Simulation summary

r2SCAN on HSE06 geometries gives Hg on Ga's site in wurtzite GaN (P63mc) (charge +1, spin 1, about Cs symmetry, nucleus: Ga with 4 N at 1.93 to 1.94 Å, 1.94 Å from the atom with the most spin, mean of 2 alike) (remark: the isotropic part lacks core polarization; in a test radical the isotropic part was over 25% off the all-electron value) a ⁶⁹Ga isotropic hyperfine coupling of -41.6 MHz and a b(⁶⁹Ga) (axial hf term, A∥ = a + 2b) of 0.82 MHz. DD-PBE0 on HSE06 geometries gives Ga-site Ag in β-Ga2O3 (C2/m) (charge +1, spin 1/2, on the Ga site with 6 O at a mean 2.00 Å, about C1 symmetry, nucleus: Ga with 4 O at 1.83 to 1.85 Å, 1.85 Å from the atom with the most spin) (remark: the isotropic part lacks core polarization) a ⁶⁹Ga isotropic hyperfine coupling of -37.1 MHz and a b(⁶⁹Ga) (axial hf term, A∥ = a + 2b) of 2.61 MHz.